Computed values

Task: estimate the DFT-r2SCAN result for NaGaSi2O6 in C2/c.
Answer: formation energy per atom -2.69 eV per atom

Q: What does DFT-PBE give for WHf₂O₇ in #2?
A: The formation energy per atom is -2.90 eV per atom.